Calculated properties

Within r²SCAN+rVV10, against HSE06's band edges, the Cu_i defect in Bi2Se3 (bismuth(III) selenide) (C2/m) is found to have a defect's deepest level, from the nearer band edge of 0.23 eV.

Within r²SCAN, against HSE06's band edges, the C_N defect in BN (boron nitride) (F-43m) is found to have a defect's deepest level, from the nearer band edge of 1.31 eV, a defect's acceptor level, above the valence-band top of 1.31 eV, a defect's classical barrier to capture of 4.23 eV and a peak energy of the acceptor's emission of 3.68 eV.

The Be_B defect in cristobalite-type boron arsenate was studied in r²SCAN, against HSE06's band edges, where its defect's deepest level, from the nearer band edge equals 2.21 eV and its dopant acceptor level above the valence-band top equals 2.21 eV.

Within r²SCAN+rVV10, against HSE06's band edges, the As_Se defect in Se2O5 (diselenium pentoxide) (P21/c) is found to have a defect's deepest level, from the nearer band edge of 1.50 eV and a dopant acceptor level above the valence-band top of 1.50 eV.

Within r²SCAN, against HSE06's band edges, the Al_i defect in BaTi4O9 (barium tetratitanate) (Pmmn) is found to have a defect's deepest level, from the nearer band edge of 0.63 eV.

The H_i defect in tetragonal LaBiOS2 was studied in a hydrogen-like model (on r²SCAN+rVV10's band mass) (remark: a hydrogen-like estimate), where its defect's deepest level, from the nearer band edge equals 0.00 eV and its defect's donor level, below the conduction-band bottom equals 0.00 eV.

The Mg_i defect in ordered Ga1.75Al0.25O3 (P-1) was studied in r²SCAN, against HSE06's band edges, where its defect's deepest level, from the nearer band edge equals 0.55 eV.

Within r²SCAN+rVV10, against HSE06's band edges, interstitial H in NbSe2Br2 (P-1) is found to have a defect's deepest level, from the nearer band edge of 0.80 eV, a defect's donor level, below the conduction-band bottom of 1.58 eV, a defect's acceptor level, above the valence-band top of 0.80 eV and a formation energy of interstitial H⁺ at the valence-band top of 1.38 eV.

Within r²SCAN, against HSE06's band edges, substitutional Na on the Sc site in rhombohedral Sc3RhO6 (R-3) is found to have a defect's deepest level, from the nearer band edge of 1.47 eV.

The H_i defect in TiS3 (titanium trisulfide) (P21/m) was studied in r²SCAN+rVV10, against HSE06's band edges, where its defect's deepest level, from the nearer band edge equals 0.46 eV, its defect's donor level, below the conduction-band bottom equals 0.46 eV, its defect's acceptor level, above the valence-band top equals 0.62 eV and its formation energy of interstitial H⁺ at the valence-band top equals 0.91 eV.

Within r²SCAN, against HSE06's band edges, the Cu_i defect in Ba4Ti3O10 (Fmm2) is found to have a defect's deepest level, from the nearer band edge of 1.72 eV.

Within r²SCAN, against HSE06's band edges, the Co_i defect in CuHg2BSe4 (I-4) is found to have a defect's deepest level, from the nearer band edge of 0.32 eV.

Within r²SCAN+rVV10, against HSE06's band edges, B on C's site in C6H5ON2Cl (P21/c) is found to have a defect's deepest level, from the nearer band edge of 2.32 eV, a defect's donor level, below the conduction-band bottom of 4.63 eV and a dopant acceptor level above the valence-band top of 2.32 eV.

Within r²SCAN, against HSE06's band edges, Si on P's site in BeSnAsP (Cc) is found to have a defect's deepest level, from the nearer band edge of 0.21 eV, a defect's acceptor level, above the valence-band top of 0.21 eV, a defect's classical barrier to capture of 1.39 eV and a peak energy of the acceptor's emission of 1.00 eV.

Within a hydrogen-like model (on r²SCAN+rVV10's band mass), the Zn_i defect in BiIn3S4 (Cc) (remark: a hydrogen-like estimate) is found to have a defect's deepest level, from the nearer band edge of 0.04 eV.

The H_i defect in MgCdZn2Se4 (I-42m) was studied in r²SCAN+rVV10, against HSE06's band edges, where its defect's deepest level, from the nearer band edge equals 0.80 eV, its defect's donor level, below the conduction-band bottom equals 0.80 eV, its defect's acceptor level, above the valence-band top equals 1.63 eV and its formation energy of interstitial H⁺ at the valence-band top equals 0.58 eV.

Within r²SCAN, against HSE06's band edges, interstitial Zn in Zn2TiO4 (Imma) is found to have a defect's deepest level, from the nearer band edge of 0.45 eV.

The Au_i defect in TiSn7O16 (Immm) was studied in r²SCAN, against HSE06's band edges, where its defect's deepest level, from the nearer band edge equals 1.53 eV.

Within r²SCAN, against HSE06's band edges, the Al_i defect in SnWO4 (stannous tungstate) (Pnna) is found to have a defect's deepest level, from the nearer band edge of 0.72 eV.

Interstitial Co in rutile SnO2 (P42/mnm) was studied in r²SCAN, against HSE06's band edges, where its defect's deepest level, from the nearer band edge equals 1.23 eV.

Within a hydrogen-like model (on r²SCAN+rVV10's band mass), the Zn_In defect in ordered InSb0.5As0.5 (P-4m2) (remark: a hydrogen-like estimate) is found to have a defect's deepest level, from the nearer band edge of 0.04 eV and a Zn's acceptor level above the valence-band top of 0.04 eV.

Within r²SCAN, against HSE06's band edges, the Be_i defect in Zn2Ti3O8 (P63mc) is found to have a defect's deepest level, from the nearer band edge of 0.68 eV.

Within r²SCAN, against HSE06's band edges, the Rb_Sr defect in SrO3 (Aea2) is found to have a defect's deepest level, from the nearer band edge of 1.45 eV and a dopant acceptor level above the valence-band top of 1.45 eV.

Within r²SCAN+rVV10, against HSE06's band edges, the Sb_Te defect in ordered Cd0.875Zn0.125Te (F-43m) is found to have a defect's deepest level, from the nearer band edge of 0.26 eV, a defect's acceptor level, above the valence-band top of 0.26 eV, a defect's classical barrier to capture of 3.87 eV and a peak energy of the acceptor's emission of 1.24 eV.

The P_i defect in Bi4SiSe7 (P-3m1) was studied in r²SCAN+rVV10, against HSE06's band edges, where its defect's deepest level, from the nearer band edge equals 0.12 eV.

Interstitial Zn in Zn2Ga2O5 (R3m) was studied in r²SCAN, against HSE06's band edges, where its defect's deepest level, from the nearer band edge equals 0.80 eV.

Within r²SCAN+rVV10, against HSE06's band edges, P on S's site in N3SO2F (Cc) is found to have a defect's deepest level, from the nearer band edge of 2.42 eV, a defect's acceptor level, above the valence-band top of 2.42 eV, a defect's classical barrier to capture of 4.40 eV and a peak energy of the acceptor's emission of 3.11 eV.

The Na_Cd defect in AgCd2AlTe4 (I-42m) was studied in a hydrogen-like model (on r²SCAN+rVV10's band mass) (remark: a hydrogen-like estimate), where its defect's deepest level, from the nearer band edge equals 0.06 eV and its dopant acceptor level above the valence-band top equals 0.06 eV.

Within r²SCAN+rVV10, against HSE06's band edges, interstitial H in Sb2F7 (P21/m) is found to have a defect's deepest level, from the nearer band edge of 2.33 eV, a defect's donor level, below the conduction-band bottom of 2.33 eV, a defect's acceptor level, above the valence-band top of 3.02 eV and a formation energy of interstitial H⁺ at the valence-band top of -2.20 eV.

Interstitial H in Bi4GeSe7 (P-3m1) was studied in r²SCAN+rVV10, against HSE06's band edges, where its defect's deepest level, from the nearer band edge equals 0.00 eV, its defect's donor level, below the conduction-band bottom equals 0.00 eV, its defect's acceptor level, above the valence-band top equals 0.85 eV and its formation energy of interstitial H⁺ at the valence-band top equals 0.79 eV.

Within r²SCAN+rVV10, against HSE06's band edges, the H_i defect in ordered In0.125Ga0.875Sb (F-43m) is found to have a defect's deepest level, from the nearer band edge of 0.29 eV, a defect's donor level, below the conduction-band bottom of 0.29 eV, a defect's acceptor level, above the valence-band top of 0.33 eV and a formation energy of interstitial H⁺ at the valence-band top of 1.70 eV.

Within r²SCAN, against HSE06's band edges, the Si_P defect in Be2Sn2AsP3 (C2) is found to have a defect's deepest level, from the nearer band edge of 0.22 eV, a defect's acceptor level, above the valence-band top of 0.22 eV, a defect's classical barrier to capture of 2.41 eV and a peak energy of the acceptor's emission of 1.13 eV.